Calculated properties

- pristine Ru(0001), reaction HfCl4 → HfCl3* + Cl* at a full inhibitor layer of hexanethiol (bound by HexSH → C6H13S* + ½ H2; 5.7 per nm²), less one molecule per cell,, in-plane cell area 1.57 nm², pressure of the gas 10 Pa: transition-state theory on r2SCAN+rVV10 (remark: not checked against measurements; from a constrained structure, not a true saddle; the inhibitors move aside, over an unknown barrier; the top may be a constrained point on the way into the layer; with estimated vibrations) log10 of the prefactor of the reaction from the adsorbed state in s⁻¹ (250 °C) 12.1, log10 of the rate constant of the reaction from the adsorbed state in s⁻¹ (250 °C) 0.9